| Formula | Symmetry | Case | Functional | net μ_spin per cell [Bohr magnetons] | Largest local spin magnetic moment μ_spin [Bohr magnetons] |
|---|---|---|---|---|---|
| MgLa2VO6 | R-3 | neutral vanadium-on-La antisite, supercell size: 30 atoms | r²SCAN | 5 | 1.764 |
| PdCuGaO4 | Imma | neutral Ga-on-Cu antisite, 28-atom cell | r2SCAN+D3(BJ)-ATM | 1.955 | 0.547 |